DFT results

r²SCAN+U gives tetragonal BaLaCrO<sub>4</sub> (space group I4mm, tetragonal) a modulus of the lanthanum nuclear quadrupole coupling e²Qq/h of 55.7 MHz, a highest nuclear quadrupole resonance frequency of lanthanum of 11.9 MHz, an electric field gradient V<sub>zz</sub> at Cr of 2.28 ×10²¹ V/m², a η of the EFG at Cr of 0.00, a modulus of the chromium nuclear quadrupole coupling e²Qq/h of 8.28 MHz and a highest nuclear quadrupole resonance frequency of chromium of 4.14 MHz.

r²SCAN gives trigonal RhRuNbO<sub>6</sub> (space group P-31c, trigonal) a modulus of the oxygen nuclear quadrupole coupling e²Qq/h of 5.43 MHz and a highest nuclear quadrupole resonance frequency of oxygen of 1.50 MHz.

r²SCAN predicts that tetragonal YTiMnGe<sub>2</sub> (space group I-4m2, tetragonal) has a modulus of the germanium nuclear quadrupole coupling e²Qq/h of 37.6 MHz and a highest nuclear quadrupole resonance frequency of germanium of 5.86 MHz.

r²SCAN predicts that orthorhombic KLiSO<sub>4</sub> (space group Pna2<sub>1</sub>, orthorhombic) has a modulus of the lithium nuclear quadrupole coupling e²Qq/h of 0.060 MHz, a highest nuclear quadrupole resonance frequency of lithium of 0.030 MHz, an electric field gradient V<sub>zz</sub> at S of 0.174 ×10²¹ V/m², a η of the EFG at S of 0.66, a modulus of the sulfur nuclear quadrupole coupling e²Qq/h of 0.292 MHz and a highest nuclear quadrupole resonance frequency of sulfur of 0.156 MHz.

r²SCAN gives orthorhombic Ba<sub>2</sub>Ag<sub>5</sub>Al<sub>4</sub>Ge (space group Amm2, orthorhombic) a modulus of the germanium nuclear quadrupole coupling e²Qq/h of 29.8 MHz and a highest nuclear quadrupole resonance frequency of germanium of 4.97 MHz.

r²SCAN predicts that Hf3Zr3MnSb2 (space group P-62m) has a modulus of the zirconium nuclear quadrupole coupling e²Qq/h of 28.2 MHz, a highest nuclear quadrupole resonance frequency of zirconium of 7.94 MHz, an electric field gradient V<sub>zz</sub> at Mn of 3.09 ×10²¹ V/m², a η of the EFG at Mn of 0.09, a modulus of the manganese nuclear quadrupole coupling e²Qq/h of 24.7 MHz and a highest nuclear quadrupole resonance frequency of manganese of 7.38 MHz.

r²SCAN predicts that orthorhombic ZrTi<sub>5</sub>Nb<sub>2</sub> (space group Fmm2, orthorhombic) has a modulus of the niobium nuclear quadrupole coupling e²Qq/h of 46.6 MHz and a highest nuclear quadrupole resonance frequency of niobium of 7.75 MHz.

r²SCAN+rVV10 predicts that rhombohedral MgInAs (space group R-3m, rhombohedral) has a modulus of the indium nuclear quadrupole coupling e²Qq/h of 57.6 MHz, a highest nuclear quadrupole resonance frequency of indium of 9.60 MHz, an electric field gradient V<sub>zz</sub> at As of 3.75 ×10²¹ V/m², a η of the EFG at As of 0.00, a modulus of the arsenic nuclear quadrupole coupling e²Qq/h of 28.2 MHz and a highest nuclear quadrupole resonance frequency of arsenic of 14.1 MHz.

r²SCAN gives GdCuOS (space group P4/nmm) a modulus of the copper nuclear quadrupole coupling e²Qq/h of 0.225 MHz, a highest nuclear quadrupole resonance frequency of copper of 0.112 MHz, an electric field gradient V<sub>zz</sub> at O of 1.13 ×10²¹ V/m², a η of the EFG at O of 0.00, a modulus of the oxygen nuclear quadrupole coupling e²Qq/h of 0.697 MHz and a highest nuclear quadrupole resonance frequency of oxygen of 0.209 MHz.

r²SCAN+U gives triclinic Ra<sub>3</sub>TiTa<sub>2</sub>O<sub>9</sub> (space group P-1, triclinic) a modulus of the tantalum nuclear quadrupole coupling e²Qq/h of 205 MHz and a highest nuclear quadrupole resonance frequency of tantalum of 43.1 MHz.

r²SCAN+U+rVV10 gives trigonal Cu<sub>3</sub>Mg(OH)<sub>6</sub>Cl<sub>2</sub> (space group P-3m1, trigonal) a modulus of the chlorine nuclear quadrupole coupling e²Qq/h of 7.74 MHz and a highest nuclear quadrupole resonance frequency of chlorine of 3.87 MHz.

r²SCAN+U gives monoclinic CaCoAs<sub>2</sub>O<sub>7</sub> (space group P2<sub>1</sub>/c, monoclinic) a modulus of the cobalt nuclear quadrupole coupling e²Qq/h of 76.8 MHz and a highest nuclear quadrupole resonance frequency of cobalt of 14.8 MHz.